Calculations on interstitial H adjacent to a native O interstitial (H(i)–O(i)) in monoclinic hafnium(IV) oxide in P21/c, No. 14 (net spin 1 μB at charge -2 and 0 μB at charge -3, in a metastable form at charge -3) with HSE06 (remark: one charge is never the lowest (negative U); the pair isn't bound at some charges; one vibration describes it poorly; the host also self-traps holes; such values missed their lab check) yield a spectral width of the emission at T = 0 K (h⁺ capture, initial q = -3) of 0.43 eV.